First-principles data

crystal & system & theory & remark & log10 of the lowest-barrier hop's rate per second (charge +1, Cl moves to another place, at 100 °C) & log10 of the lowest-barrier hop's rate per second (charge +1, Cl moves to another place, at 250 °C) & log10 of the lowest-barrier hop's rate per second (charge +1, Cl moves to another place, at 400 °C) \\
\hline
Cl_O in amorphous In-Ga oxide (In:Ga = 3:1) & averaged across sites & HSE06 + transition-state theory with r2SCAN prefactors & a learned potential made the glass; not checked against measurements; a lower hop is often missed; one hop doesn't show how mobile it is & -4.7 & 0.3 & 3.1 \\